DFT results

| compound | space group | functional | result | measured |
|---|---|---|---|---|
| B2 Li2 O5 Zn1 | No. 8 | r²SCAN | computed electronic band gap 4.48 eV | - |
| Bi3 Cl4 Gd1 O4 | No. 25 | r²SCAN+D3 | total magnetic moment per atom 0.00 μ_B/atom | - |
| Ag1 Au1 S1 | No. 62 | r²SCAN+rVV10 | cell volume per atom 20.2 Å3/atom | - |
| Mo6 Se8 Sm1 | No. 148 | r²SCAN | ΔEf -0.85 eV atom⁻¹ | - |
| ScOF | Pmmn | HSE06+D3 | total magnetic moment per atom 0.00 μ_B/atom | - |
| Mn3O(CN2)2 | R3m | r²SCAN | computed smallest valence-to-conduction band separation at the same k-point 1.32 eV | - |
| As1 Ca2 O6 Sc1 | No. 148 | HSE06 | ΔEf -2.71 eV atom⁻¹ | - |
| Cl1 H1 Ni1 O1 | No. 160 | GGA-PBE | calculated density 3.42 g cm⁻³; signed distance to the hull of all other phases (positive above) 80 meV per atom; crystal binding energy relative to isolated atoms 3.67 eV atom⁻¹ | Cl1 H1 Ni1 O1 (C19 type, hexagonal 6-layer cell, R-3m): density 3.55 g/cm³ (X-ray density) |
| NaVSi2O6 | C2/c | r²SCAN+U | volume expansion on Na insertion, relative to the empty host 4.5 %; average voltage for full Na extraction 3.23 V; mean binding energy of sodium in the compound 3.23 eV atom⁻¹; ΔE vs. competing phases (all Na extracted) 61 meV per atom; average voltage for complete sodium deintercalation 3.23 V | - |
| Ir1 La2 O6 | No. 147 | r²SCAN | ΔEf -2.47 eV atom⁻¹ | - |
| Rb1 Te4 Tl3 | No. 97 | HSE06 | computed smallest valence-to-conduction band separation at the same k-point 1.20 eV | - |
| LiLa2NbO6 | R-3 | an optimally tuned hybrid (PBE-based, with a spin-orbit correction) | computed direct–fundamental bandgap difference (optimally tuned hybrid functional) 0.06 eV | - |